Computed values

## t-ZrO2 (P42/nmc), clamped to the polar phase's (111) plane at 0% biaxial strain, in its own lowest orientation
r²SCAN+rVV10 results
remark: this method missed its lab check
mean static relative permittivity at constant strain: 49.1
clamped static out-of-plane κ for a fourfold axis about 55° to the film normal: 50.9
minimum principal value of the static relative permittivity tensor at fixed strain: 18.1
intermediate principal static dielectric constant at constant strain: 60.8
largest principal static ε_r at constant strain: 68.3

## P21/c ZrO2 with 12.5% Al on the cation sublattice, 3.12% compensating vacancies on the O sublattice and sequential dopant filling of adjacent (010) cation planes (indexed in the polar cell), stress-free, Zr28Al4O62 cell
PBEsol results
mean static relative permittivity at constant strain: 19.0
minimum principal value of the static relative permittivity tensor at fixed strain: 16.7
intermediate principal static dielectric constant at constant strain: 19.5
largest principal static ε_r at constant strain: 20.8

## ZrO2 in the tetragonal P42/nmc phase with 9.38% silicon substitution on the cation sublattice, stress-free, one quasi-random Zr29Si3O64 cell
LDA results
remark: the same calculation in r2SCAN+rVV10 missed its lab check; the cell is held, and may deform if free
mean static relative permittivity at constant strain: 31.9
minimum principal value of the static relative permittivity tensor at fixed strain: 28.4
intermediate principal static dielectric constant at constant strain: 31.4
largest principal static ε_r at constant strain: 35.8

## monoclinic (P21/c) ZrO2 with Sc on 12.5% of the cation sites and compensating vacancies on 3.12% of the O sites, stress-free, one quasi-random Zr28Sc4O62 cell
HSE06 results
mean static relative permittivity at constant strain: 18.7
minimum principal value of the static relative permittivity tensor at fixed strain: 16.2
intermediate principal static dielectric constant at constant strain: 19.5
largest principal static ε_r at constant strain: 20.3

## Sc-doped tetragonal (P42/nmc) HfO2 with Sc on 6.25% of cation sites and compensating vacancies on 1.56% of O sites, clamped to the polar phase's (111) plane at -1% biaxial strain, in its own lowest orientation, one quasi-random Hf30Sc2O63 cell
LDA results
remark: the same calculation in r2SCAN+rVV10 missed its lab check; the tetragonal cell is distorted, and is tetragonal only on average
mean static relative permittivity at constant strain: 36.2
clamped static out-of-plane κ for a fourfold axis about 55° to the film normal: 40.3
minimum principal value of the static relative permittivity tensor at fixed strain: 20.3
intermediate principal static dielectric constant at constant strain: 38.8
largest principal static ε_r at constant strain: 49.5

## tetragonal Hf0.25Zr0.75O2 (P42/nmc) whose O sites are 1.56% vacant, uncompensated, stress-free, one quasi-random Zr24Hf8O63 cell
LDA results
remark: the same calculation in r2SCAN+rVV10 missed its lab check
mean static relative permittivity at constant strain: 44.2
minimum principal value of the static relative permittivity tensor at fixed strain: 19.8
intermediate principal static dielectric constant at constant strain: 54.4
largest principal static ε_r at constant strain: 58.6

## ZrO2 in the tetragonal P42/nmc phase with 6.25% cerium substitution on the cation sublattice, clamped to the polar phase's (111) plane at +3% biaxial strain, in its own lowest orientation, one quasi-random Zr30Ce2O64 cell
LDA results
remark: the same calculation in r2SCAN+rVV10 missed its lab check; the tetragonal cell is distorted, and is tetragonal only on average
mean static relative permittivity at constant strain: 30.2
clamped static out-of-plane κ for a fourfold axis about 55° to the film normal: 26.1
minimum principal value of the static relative permittivity tensor at fixed strain: 22.2
intermediate principal static dielectric constant at constant strain: 30.4
largest principal static ε_r at constant strain: 38.1

## polar o-HfO2 with 3.12% of the cations replaced by Ba and 1.56% of the O sites left vacant as compensation, (111) film at 0% biaxial strain, one quasi-random Hf31BaO63 cell
LDA results
remark: not checked against measurements
mean static relative permittivity at constant strain: 21.4
through-thickness static dielectric constant at fixed strain: 21.5
direction-averaged optical permittivity: 5.14
clamped static relative permittivity along a (long axis): 19.4
ε_22^S (static): 22.8
static relative permittivity ε_r along the polar c-axis at constant strain: 21.8

## P21/c HfO2 with 6.25% of the cations replaced by Sr, charge-balanced by O vacancies at 3.12% site concentration, clamped to the polar phase's (001) plane at 0% biaxial strain, in its own lowest orientation, one quasi-random Hf30Sr2O62 cell
LDA results
remark: not checked against measurements
mean static relative permittivity at constant strain: 17.8
static relative permittivity perpendicular to the film plane, strain held fixed, long axis along the normal and twofold axis lying in the plane: 15.2
direction-averaged optical permittivity: 4.90
minimum principal value of the static relative permittivity tensor at fixed strain: 14.9
intermediate principal static dielectric constant at constant strain: 18.5
largest principal static ε_r at constant strain: 20.0

## P21/c polymorph of HfO2 with an overall cation-site Y occupancy of 12.5%, a compensating O-site vacancy fraction of 3.12% and the dopants ordered to fill contiguous cation planes one at a time, perpendicular to the polar polymorph's c axis, stress-free, Hf28Y4O62 cell
HSE06 results
mean static relative permittivity at constant strain: 17.2
minimum principal value of the static relative permittivity tensor at fixed strain: 15.1
intermediate principal static dielectric constant at constant strain: 17.5
largest principal static ε_r at constant strain: 19.1

## rutile-structured TiO2 with Ti-site Sn substitution (1 in 8 f.u.), (001) film at +2% biaxial strain, space group P1, the ideal rutile cell's axes a ≤ b, single domain at 0 K and fixed strain
PBEsol results
remark: the same calculation in r2SCAN+rVV10 missed its lab check; functionals disagree on whether it's polar; the cell is polar, so this may be a frozen ferroelectric's response; undoped rutile TiO2 comes out much too soft
mean static relative permittivity: 156
out-of-plane static dielectric constant: 183
static dielectric tensor component ε_aa: 135
total (electronic + ionic) dielectric constant along b: 149
static permittivity ε_c: 183

## Ti-alloyed polar Pca2₁ Hf0.5Zr0.5O2 with Ti on 6.25% of cation sites, (001) film at -1% biaxial strain, one quasi-random Hf15Zr15Ti2O64 cell
PBEsol results
remark: not checked against measurements
mean static relative permittivity at constant strain: 25.2
through-thickness static dielectric constant at fixed strain: 25.9
direction-averaged optical permittivity: 5.48
clamped static relative permittivity along a (long axis): 22.2
ε_22^S (static): 27.6
static relative permittivity ε_r along the polar c-axis at constant strain: 25.9

## Er-doped tetragonal (P42/nmc) HfO2 with Er on 12.5% of cation sites and compensating vacancies on 3.12% of O sites, stress-free, one quasi-random Hf28Er4O62 cell
PBEsol results
remark: the same calculation in r2SCAN+rVV10 missed its lab check; the tetragonal cell is distorted, and is tetragonal only on average
mean static relative permittivity at constant strain: 29.9
minimum principal value of the static relative permittivity tensor at fixed strain: 28.1
intermediate principal static dielectric constant at constant strain: 30.1
largest principal static ε_r at constant strain: 31.6

## (La,Ti):Hf0.5Zr0.5O2, tetragonal P42/nmc, 6.25% La plus 3.12% Ti cation-site substitution with compensating vacancies on 1.56% of O sites, stress-free, one quasi-random Zr15Hf14La2TiO63 cell
r2SCAN results
remark: the same calculation in r2SCAN+rVV10 missed its lab check; the tetragonal cell is distorted, and is tetragonal only on average
mean static relative permittivity at constant strain: 55.5
minimum principal value of the static relative permittivity tensor at fixed strain: 21.4
intermediate principal static dielectric constant at constant strain: 55.6
largest principal static ε_r at constant strain: 89.4

## tetragonal (P42/nmc) ZrO2 with uncompensated vacancies on 1.56% of the O sites, clamped to the polar phase's (001) plane at +2% biaxial strain, in its own lowest orientation, Zr32O63 cell
LDA results
remark: the same calculation in r2SCAN+rVV10 missed its lab check; the tetragonal cell is distorted, and is tetragonal only on average
mean static relative permittivity at constant strain: 18.2
strain-clamped static relative permittivity normal to the film, fourfold axis perpendicular to the film normal: 19.9
minimum principal value of the static relative permittivity tensor at fixed strain: 14.8
intermediate principal static dielectric constant at constant strain: 19.6
largest principal static ε_r at constant strain: 20.3

## germanium-doped Hf0.5Zr0.5O2, monoclinic P21/c polymorph, 6.25% cation-site doping, clamped to the polar phase's (001) plane at +1% biaxial strain, in its own lowest orientation, one quasi-random Hf15Zr15Ge2O64 cell
r2SCAN results
remark: not checked against measurements
mean static relative permittivity at constant strain: 19.0
low-frequency clamped dielectric constant normal to the film, long and twofold axes in-plane: 21.9
direction-averaged optical permittivity: 4.67
minimum principal value of the static relative permittivity tensor at fixed strain: 16.0
intermediate principal static dielectric constant at constant strain: 19.0
largest principal static ε_r at constant strain: 21.9